compound	system	method	remark	result
SiO2 (amorphous, F coverage 4.1 nm⁻²)	etch step (*O)2SiF2 + HF(g) → (*O)SiF3 + *OH (HF breaking the Si-O back bond; once the site has reacted with 1 HF), at the Si that starts bonded to F at 1.56, F at 1.57, O at 1.60 and O at 1.60 Å, whose 1.60 Å bond breaks, 1.45 nm² cell	HSE06-D3(BJ)//r2SCAN+rVV10 with a CCSD(T) cluster correction	r2SCAN+rVV10 missed its lab check on barriers; one patch of a glass that a learned potential made; one site of one small amorphous model; the surface is metastable, as it has a lower form	reaction barrier measured from the adsorbed initial state 1.33 eV; E(TS) − E(separated reactants) 1.02 eV; ΔE‡_rev 1.35 eV; overall barrier height (largest energy of any state relative to any preceding state) 1.33 eV
Ge(100)-(2×1), with one SH and one H on each dimer, and every SH on the same side of the row	reaction S-H* + AlMe3 → S-AlMe2* + CH4 (first ligand exchange), 1.28 nm² cell	RPBE//r2SCAN+rVV10	r2SCAN+rVV10 missed its lab check on barriers	activation energy with respect to the adsorbed reactant 0.47 eV; apparent activation energy (TS relative to the separated reactants) 0.56 eV; energy barrier of the reverse surface reaction, from adsorbed products 2.03 eV; Ea,overall incl. desorption (largest energy increase from any state to a later one) 0.56 eV
clean InAs(001)-β2(2×4)	reaction PH3(g) → PH2* + H* (dissociative adsorption; PH2 goes to the In atom and H to the As atom) at a threefold atom at the trench's edge and the dimer atom that it bears (bare In and bare As), 2.96 nm² cell	RPBE//r2SCAN+rVV10	r2SCAN+rVV10 missed its lab check on barriers	activation energy with respect to the adsorbed reactant 1.08 eV; apparent activation energy (TS relative to the separated reactants) 0.99 eV; backward reaction barrier 1.03 eV
β-Si3N4(10-10) with 4.5 NH2 and 4.5 NH per nm²	etch step (*N)2SiF2 + HF(g) + H2O(g) → (*N)SiF3 + *NH + H2O(g) (HF breaking the Si-N back bond, with H2O as the proton's relay; once the site has reacted with 1 HF), 1.32 nm² cell	HSE06-D3(BJ)//r2SCAN+rVV10 with a ωB97M-V cluster correction	r2SCAN+rVV10 missed its lab check on barriers; a lower path may exist	reaction barrier measured from the adsorbed initial state 2.18 eV; E(TS) − E(separated reactants) 0.84 eV; backward activation energy Ea,b (adsorbed products as reference) 2.47 eV
hydroxylated monoclinic HfO2(-111) with 2.3×10¹⁴ cm⁻² terminal and 2.3×10¹⁴ cm⁻² bridging OH groups	reaction O-Ta(NMe2)4* + H2O → O-Ta(NMe2)3(OH)* + HNMe2 (co-reactant's ligand exchange; following O-H* + Ta(NMe2)5 → O-Ta(NMe2)4* + HNMe2; the grafted Ta is bonded to one O and one OH of the surface), 1.31 nm² cell	HSE06-D3(BJ)//r2SCAN+rVV10	r2SCAN+rVV10 missed its lab check on barriers; a barrierless path may exist; the barrier may be largely the molecule's release from another site	activation energy with respect to the adsorbed reactant 1.26 eV; apparent activation energy (TS relative to the separated reactants) 0.30 eV; energy barrier of the reverse surface reaction, from adsorbed products 0.60 eV
bare a-Al2O3	etch step (*Cl)(*O)(*OH)2AlCl2 → the surface without it + AlCl3(g) (AlCl3 leaving; once the site has reacted with 3 HCl), at the Al that starts bonded to O at 1.87, O at 1.94, O at 1.99, Cl at 2.25, Cl at 2.35 and Cl at 2.43 Å, whose 1.94 Å bond breaks, whose 1.87 Å bond breaks, whose 1.99 Å bond breaks, 1.11 nm² cell	r2SCAN+rVV10	not checked against measurements; a higher saddle may lie on the way; it's only for a move to another site; one patch of a glass that a learned potential made; the saddle covers only part of the step; the saddle may be that of another motion	barrier from an intermediate, ΔEa 1.06 eV; reverse barrier from an intermediate 0.59 eV; effective activation energy Ea,eff (largest rise from any state to any subsequent state, desorption included) 3.15 eV
otherwise bare Si(001)-(2×1)	reaction F* + H* → HF(g) (recombinative desorption) at the two atoms of one dimer (Si-F and Si-H), 2.36 nm² cell	r2SCAN+rVV10	this method missed its lab check on barriers; a lower path may exist; no saddle was found	ΔE‡ 3.11 eV
otherwise hydrogen-covered InN(0001) surface	reaction Ga(C2H5)3(g) + NH2* → NH(Ga(C2H5)2)* + C2H6(g) (exchange with a surface group; the two bonds swap partners) at a surface In atom, H on three top atoms in four, a neighbouring In bears H, 1.30 nm² cell	RPBE//r2SCAN+rVV10	not checked against measurements; a higher saddle may lie on the way; a lower path may exist; the saddle covers only a later part of the step; the surface rearranged as it relaxed	Ea (relative to the path's starting point) 1.78 eV; apparent activation energy (TS relative to the separated reactants) 0.86 eV